A top Zn atom (originally bonded to 4 F and 1 O) carrying 1 dmae (the surface has 1 F fewer; dmae = 2-dimethylaminoethoxide) on fluorinated wurtzite ZnO (10-10) surface with an F coverage of 11.9 nm⁻² (1.34 nm² cell) was studied in r²SCAN+rVV10 (remark: the surface is metastable, as it has a lower form), where its Zn Bader charge equals 1.40 e, its total net charge on the ligands (Bader) equals -0.48 e, its Zn atom outward displacement equals 0.03 Å, its shortest bond length between the Zn atom and the surface equals 1.94 Å and its residual coordination number of the Zn atom to the surface equals 4. Within r²SCAN+rVV10, a top Zn atom (originally bonded to 4 Cl) carrying 2 PMe3 on δ-ZnCl2(100) (1.82 nm² cell) (remark: a state may be metastable) is found to have a Zn Bader charge of 0.96 e, a total net charge on the ligands (Bader) of 0.57 e, a Zn atom outward displacement of 1.43 Å, a shortest bond length between the Zn atom and the surface of 2.34 Å and a residual coordination number of the Zn atom to the surface of 3.